| Compound | Symmetry | Case | Functional | Volume [Å³/atom] |
|---|---|---|---|---|
| Sb₂B₃N₅ | R3m | at 10 GPa | GGA-PBEsol | 9.0 |
| HfSn₃O₈ | Cmmm | - | SevenNet-l3i5 (machine-learned potential) | 12.7 |
| stannite Ag₂ZnSnS₄ | - | - | SevenNet-0 (machine-learned potential) | 23.7 |
| Sn₃ZnO₄ | Pmm2 | - | MACE-MPA-0+D3(BJ) (machine-learned potential) | 18.0 |